Compound	Space group	Case	Theory	Result
GaCs2Sb2	Pnma, #62	-	r2SCAN+rVV10	average self-force constant of Cs 23 N/m; average self-force constant of Ga 122 N/m; average self-force constant of Sb 92 N/m
CsCl-type AlRh	-	absolute temperature 300 K	r2SCAN	median phonon MFP for thermal transport 50 nm; median phonon group velocity (heat-carrying modes) 3.1 km s⁻¹; median relaxation time of heat-carrying phonons 15 ps
SnZn2GeP4	I-4, #82	-	r2SCAN	average self-force constant of Zn 112 N/m; average self-force constant of Sn 198 N/m; average self-force constant of Ge 207 N/m; average self-force constant of P 184 N/m
Mo3WSe8	P-6m2, #187	absolute temperature 300 K	r2SCAN+rVV10	median phonon MFP for thermal transport 130 nm; median phonon group velocity (heat-carrying modes) 2.8 km s⁻¹; median relaxation time of heat-carrying phonons 38 ps
Ba2PN3	P-1, #2	-	r2SCAN	rms atomic displacement of barium per Cartesian direction at 0 K 0.039 angstrom; rms atomic displacement of phosphorus per Cartesian direction at 0 K 0.042 angstrom; rms atomic displacement of nitrogen per Cartesian direction at 0 K 0.062 angstrom
GaBiO3	Pmc2_1, #26	-	r2SCAN	u_rms(Bi) along a at 298 K 0.090 angstrom; Bi rms displacement from equilibrium along b, ⟨u_b²⟩^(1/2), at 298 K 0.087 angstrom; Bi c-axis RMS displacement at 298 K 0.070 angstrom; u_rms(Ga) along a at 298 K 0.063 angstrom; Ga rms displacement from equilibrium along b, ⟨u_b²⟩^(1/2), at 298 K 0.066 angstrom; Ga c-axis RMS displacement at 298 K 0.077 angstrom
orthorhombic SiAs2	Pbam	-	r2SCAN+rVV10	u_rms(Si) along a at 298 K 0.111 angstrom; Si rms displacement from equilibrium along b, ⟨u_b²⟩^(1/2), at 298 K 0.120 angstrom; Si c-axis RMS displacement at 298 K 0.091 angstrom; u_rms(As) along a at 298 K 0.116 angstrom; As rms displacement from equilibrium along b, ⟨u_b²⟩^(1/2), at 298 K 0.119 angstrom; As c-axis RMS displacement at 298 K 0.097 angstrom
InGaN2	Pmc21	holes	HSE06+SOC	thermoelectric power at room temperature and a carrier density of 1e+18 cm⁻³ 502 μV/K; thermoelectric power at room temperature and a carrier density of 1e+19 cm⁻³ 308 μV/K; thermoelectric power at room temperature and a carrier density of 1e+20 cm⁻³ 142 μV/K; thermoelectric power at room temperature and a carrier density of 1e+21 cm⁻³ 73 μV/K
Cr3Sn2Se8	C2/m	at 300 K	r2SCAN	100 × F_cubic/F_harmonic at classical thermal displacements 21; 100 × τ_4ph⁻¹/τ_total⁻¹ for heat-carrying modes 7; percent of lattice heat conduction due to interband phonon tunneling 5
Ir6Ta7B8	P6/m, #175	-	r2SCAN	relative change in cell parameter a (%) for a relative volume change of 1% 0.27; per cent change in c-axis length for a unit-cell volume change of 1 per cent 0.46
NaSn(C2O4)F·H2O	P-1, #2	-	r2SCAN+rVV10	u_rms(Na) along a at 298 K 0.138 angstrom; Na rms displacement from equilibrium along b, ⟨u_b²⟩^(1/2), at 298 K 0.168 angstrom; Na c-axis RMS displacement at 298 K 0.135 angstrom; u_rms(Sn) along a at 298 K 0.135 angstrom; Sn rms displacement from equilibrium along b, ⟨u_b²⟩^(1/2), at 298 K 0.143 angstrom; Sn c-axis RMS displacement at 298 K 0.140 angstrom
ZnBeS2	P3m1	-	r2SCAN	rms atomic displacement of zinc per Cartesian direction at 0 K 0.045 angstrom; rms atomic displacement of beryllium per Cartesian direction at 0 K 0.070 angstrom; rms atomic displacement of sulfur per Cartesian direction at 0 K 0.048 angstrom